Q: What does PBEsol give for a silver-on-gold substitution in Al1 Au2 Hf3 (Fd-3m) (1 out of 8)?
A: The substitution energy is 0.95 eV.

Task: estimate the PET-MAD-S 1.6 (machine-learned potential) result for a cadmium-on-gallium substitution (site 1 of 2) in Cu11 Ga3 (Pm) (1 out of 6).
Answer: substitution energy 0.86 eV

Task: estimate the HSE06 result for a lead-on-magnesium substitution (next to 8 Pt and 4 Zn) in ordered Mg0.75Zn0.25Pt (C2/m) (1 out of 12).
Answer: substitution energy 2.07 eV

Q: What does r2SCAN give for Zr substituting for Hf in HfNi2Cu (I4/mmm) (1 in 8)?
A: The substitution energy is 0.18 eV.

Q: What does PET-MAD-S 1.6 (machine-learned potential) give for a silver-on-zinc substitution in kesterite Cu2ZnGeS4 (1 out of 4)?
A: The substitution energy is 1.68 eV.

Q: What does PBEsol give for Ge substituting for B (site 4 of 4) in B3Si (Imma) (1 in 24)?
A: The substitution energy is 3.02 eV.

Q: What does SOGGA give for a sodium-on-lanthanum substitution in 3R-LaCuO2 (1 out of 8) (remark: doubtful: it includes the strain energy of another functional's geometry)?
A: The substitution energy is 6.84 eV.

Q: What does r2SCAN give for a sulfur-on-nitrogen substitution (site 2 of 4) in ordered Y3Sc0.5Ga0.5N4 (R-3m) (1 out of 24) (remark: doubtful)?
A: The substitution energy is 0.20 eV.

Q: What does PBEsol give for a tantalum-on-zirconium substitution in La2 O6 Sr1 Zr1 (R3) (1 out of 4)?
A: The substitution energy is 2.76 eV.

Q: What does r²SCAN+rVV10 give for a zinc-on-silicon substitution (site 4 of 5) in C1 Si1 (P3m1) (1 out of 20)?
A: The substitution energy is 4.42 eV.

Q: What does rVV10 give for a hafnium-on-bismuth substitution in tetradymite-type Bi2Te2Se (1 out of 14) (remark: doubtful)?
A: The substitution energy is -1.35 eV.

Task: estimate the PBEsol result for a nickel-on-phosphorus substitution (site 2 of 2) in orthorhombic CdP2 (1 out of 16).
Answer: substitution energy 1.86 eV

Q: What does MACE-MPA-0 (machine-learned potential) give for Fe substituting for Mn in Y2MnSe4 (I41/amd) (1 in 4)?
A: The substitution energy is 1.31 eV.

Task: estimate the r2SCAN result for an oxygen-on-nitrogen substitution (next to 3 Nb and 3 Ta) in C1 N4 Nb3 Ta2 (P-6m2) (1 out of 16).
Answer: substitution energy -1.75 eV

Q: What does PBEsol give for a selenium-on-boron substitution in w-BN (1 out of 24)?
A: The substitution energy is 13.87 eV.

Q: What does PBEsol give for a platinum-on-palladium substitution in Cu13 Pd2 (P-1) (1 out of 4)?
A: The substitution energy is -0.14 eV.

Q: What does r²SCAN+SOC give for a bismuth-on-tin substitution in ordered Sn0.1Ge0.9 (I-4m2) (1 out of 5) (remark: doubtful: it includes the strain energy of another functional's geometry)?
A: The substitution energy is 1.23 eV.

Q: What does PET-OMat-S (machine-learned potential) give for a zinc-on-copper substitution in Ca4 Cu1 (Cc) (1 out of 6)?
A: The substitution energy is -0.32 eV.

Q: What does HSE06 give for Re substituting for Fe (site 1 of 2) in Fe3O4 (Amm2) (1 in 18) (remark: doubtful: it includes the strain energy of another functional's geometry)?
A: The substitution energy is 1.91 eV.

Task: estimate the r2SCAN result for a palladium-on-germanium substitution in BGO (Bi4Ge3O12) (1 out of 6).
Answer: substitution energy 6.73 eV

Task: estimate the r2SCAN result for a cobalt-on-germanium substitution in orthorhombic MgGeN2 (1 out of 8).
Answer: substitution energy 3.06 eV

Q: What does PBEsol give for a cadmium-on-scandium substitution in wolframite-type ScTaO4 (1 out of 4)?
A: The substitution energy is 8.32 eV.

Q: What does rev-vdW-DF2 give for a tantalum-on-molybdenum substitution (site 2 of 2) in Al1 C1 Mo2 (R3m) (1 out of 14) (remark: doubtful: it includes the strain energy of another functional's geometry)?
A: The substitution energy is -0.63 eV.

Q: What does r²SCAN+D3(BJ)+SOC give for As substituting for Se (site 3 of 4) in Cd2HgSe2Te (Cm) (1 in 12) (remark: doubtful: it includes the strain energy of another functional's geometry)?
A: The substitution energy is 1.73 eV.

Task: estimate the HSE06 result for a manganese-on-iridium substitution in Ir1 Si2 Ti2 (C2/m) (1 out of 6) (remark: doubtful: it includes the strain energy of another functional's geometry).
Answer: substitution energy 2.85 eV

Q: What does MS0 give for an antimony-on-tantalum substitution (4-fold site) in Si3 Ta5 (Fmmm) (1 out of 20) (remark: doubtful: it includes the strain energy of another functional's geometry)?
A: The substitution energy is 4.74 eV.

Task: estimate the r²SCAN+D3(BJ) result for a lead-on-bismuth substitution (site 2 of 2) in ordered BiOCl0.5Br0.5 (P4mm) (1 out of 8).
Answer: substitution energy 1.23 eV

Q: What does rev-vdW-DF2 give for a nitrogen-on-selenium substitution (site 3 of 6) in Mo1 Nb1 Se6 W1 (Cm) (1 out of 18) (remark: doubtful: it includes the strain energy of another functional's geometry)?
A: The substitution energy is 0.83 eV.

Task: estimate the r2SCAN result for a gold-on-iridium substitution in Cu4 Hf1 Ir1 (F-43m) (1 out of 4).
Answer: substitution energy -0.14 eV

Q: What does PBEsol give for Pd substituting for Co in FeCo2Ga (Fm-3m) (1 in 16)?
A: The substitution energy is 0.18 eV.

Q: What does HSE06 give for Pt substituting for Pd (next to 8 Pd and 4 W) in WPd7 (I4/mmm) (1 in 28) (remark: doubtful: it includes the strain energy of another functional's geometry)?
A: The substitution energy is -0.28 eV.

Q: What does HSE06 give for a chromium-on-germanium substitution in Ge1 La2 Mg1 O6 (R-3) (1 out of 4) (remark: doubtful: it includes the strain energy of another functional's geometry)?
A: The substitution energy is -0.30 eV.